Compound, Symmetry, Case, Method, 50% quantile of the κL-weighted phonon frequency distribution for a 100 nm grain size [cm-1], 90% quantile of the κL-weighted phonon frequency distribution for a 100 nm grain size [cm-1]
Ba₂ZnSbP, P2₁/m, evaluated at temperature T = 300 K, r2SCAN+rVV10, 51, 105
AgTeO₄, P2₁/c, evaluated at temperature T = 600 K, DFT (r2SCAN), 83, 206
Li₂BeSiS₄, I-4, evaluated at temperature T = 600 K, DFT (r2SCAN), 89, 199
MnTi(BO₃)₂, R-3, evaluated at temperature T = 300 K, r2SCAN+U, 126, 276